{"formula": "CsNaTiO3", "sg": "Cmcm", "xc": "Boltzmann transport at a constant relaxation time (r2SCAN's bands fitted to HSE06's, with spin-orbit coupling)", "power factor S²σ at optimal electron doping at 600 K for a relaxation time of 10 fs [μW/(cm K²)]": 16.7, "best-axis power factor S²σ at optimal electron doping at 600 K for a relaxation time of 10 fs [μW/(cm K²)]": 46.3, "peak thermoelectric power factor (PF) for holes at 600 K with a constant relaxation time of 10 fs [μW/(cm K²)]": 37.2, "p-type PF_max (best axis, 600 K, τ = 10 fs) [μW/(cm K²)]": 91.3, "m*_cond (n-type, n = 10²¹ cm⁻³, T = 600 K) [m0]": 2.59, "n-type Seebeck coefficient S (CRTA, n = 10²¹ cm⁻³, T = 600 K) [μV/K]": -120.3}
{"formula": "cinnabar (HgS)", "sg": "P3221", "xc": "Boltzmann transport at a constant relaxation time (r2SCAN's bands fitted to HSE06's, with spin-orbit coupling)", "power factor S²σ at optimal electron doping at 600 K for a relaxation time of 10 fs [μW/(cm K²)]": 9.2, "best-axis power factor S²σ at optimal electron doping at 600 K for a relaxation time of 10 fs [μW/(cm K²)]": 11.4, "peak thermoelectric power factor (PF) for holes at 600 K with a constant relaxation time of 10 fs [μW/(cm K²)]": 30.1, "p-type PF_max (best axis, 600 K, τ = 10 fs) [μW/(cm K²)]": 38.2, "hole transport effective mass at 600 K and a carrier density of 10²¹ cm⁻³ [m0]": 1.59, "S (p-type, 10²¹ cm⁻³, 600 K, constant τ) [μV/K]": 127.8}
{"formula": "ordered Hg0.2Cd0.8S", "sg": "I-4, No. 82", "case": "temperature: 600, bands: hse06, doping: 21", "xc": "Boltzmann transport at a constant relaxation time (r2SCAN's bands fitted to HSE06's, with spin-orbit coupling)", "power factor S²σ at optimal electron doping at 600 K for a relaxation time of 10 fs [μW/(cm K²)]": 4.3, "best-axis power factor S²σ at optimal electron doping at 600 K for a relaxation time of 10 fs [μW/(cm K²)]": 4.3, "n-type PF_best/PF_worst at 600 K and the optimal doping for the best axis": 1.0, "S (p-type, 10²¹ cm⁻³, 600 K, constant τ) [μV/K]": 115.4, "hole transport effective mass at 600 K and a carrier density of 10²¹ cm⁻³ [m0]": 0.89, "complexity factor Nv*K* for p-type doping of 10²¹ carriers/cm³ at 600 K": 3.7}
{"formula": "Cs2TiI6 (cesium hexaiodotitanate)", "sg": "Fm-3m, No. 225", "xc": "Boltzmann transport at a constant relaxation time (r2SCAN's bands fitted to HSE06's, with spin-orbit coupling)", "power factor S²σ at optimal electron doping at 600 K for a relaxation time of 10 fs [μW/(cm K²)]": 24.0, "best-axis power factor S²σ at optimal electron doping at 600 K for a relaxation time of 10 fs [μW/(cm K²)]": 24.0, "peak thermoelectric power factor (PF) for holes at 600 K with a constant relaxation time of 10 fs [μW/(cm K²)]": 49.4, "p-type PF_max (best axis, 600 K, τ = 10 fs) [μW/(cm K²)]": 49.4, "m*_cond (n-type, n = 10²¹ cm⁻³, T = 600 K) [m0]": 3.41, "n-type Seebeck coefficient S (CRTA, n = 10²¹ cm⁻³, T = 600 K) [μV/K]": -169}
{"formula": "ordered Cd0.8Zn0.2S", "sg": "R3m, No. 160", "xc": "Boltzmann transport at a constant relaxation time (r2SCAN's bands fitted to HSE06's, with spin-orbit coupling)", "power factor S²σ at optimal electron doping at 600 K for a relaxation time of 10 fs [μW/(cm K²)]": 4.6, "best-axis power factor S²σ at optimal electron doping at 600 K for a relaxation time of 10 fs [μW/(cm K²)]": 4.8, "peak thermoelectric power factor (PF) for holes at 600 K with a constant relaxation time of 10 fs [μW/(cm K²)]": 26.6, "p-type PF_max (best axis, 600 K, τ = 10 fs) [μW/(cm K²)]": 31.4, "hole transport effective mass at 600 K and a carrier density of 10²¹ cm⁻³ [m0]": 1.42, "S (p-type, 10²¹ cm⁻³, 600 K, constant τ) [μV/K]": 115.8}
{"formula": "CsCu3TiSe4", "sg": "P2_1/m, No. 11", "xc": "Boltzmann transport at a constant relaxation time (r2SCAN's bands fitted to HSE06's, with spin-orbit coupling)", "power factor S²σ at optimal electron doping at 600 K for a relaxation time of 10 fs [μW/(cm K²)]": 15.2, "best-axis power factor S²σ at optimal electron doping at 600 K for a relaxation time of 10 fs [μW/(cm K²)]": 29.8, "peak thermoelectric power factor (PF) for holes at 600 K with a constant relaxation time of 10 fs [μW/(cm K²)]": 17.3, "p-type PF_max (best axis, 600 K, τ = 10 fs) [μW/(cm K²)]": 26.7, "m*_cond (n-type, n = 10²¹ cm⁻³, T = 600 K) [m0]": 3.24, "n-type Seebeck coefficient S (CRTA, n = 10²¹ cm⁻³, T = 600 K) [μV/K]": -131.1}
{"formula": "cinnabar CdTe", "sg": "P3221", "xc": "Boltzmann transport at a constant relaxation time (r2SCAN's bands fitted to HSE06's, with spin-orbit coupling)", "power factor S²σ at optimal electron doping at 600 K for a relaxation time of 10 fs [μW/(cm K²)]": 3.1, "best-axis power factor S²σ at optimal electron doping at 600 K for a relaxation time of 10 fs [μW/(cm K²)]": 3.4, "peak thermoelectric power factor (PF) for holes at 600 K with a constant relaxation time of 10 fs [μW/(cm K²)]": 18.5, "p-type PF_max (best axis, 600 K, τ = 10 fs) [μW/(cm K²)]": 33.0, "hole transport effective mass at 600 K and a carrier density of 10²¹ cm⁻³ [m0]": 0.70, "S (p-type, 10²¹ cm⁻³, 600 K, constant τ) [μV/K]": 40}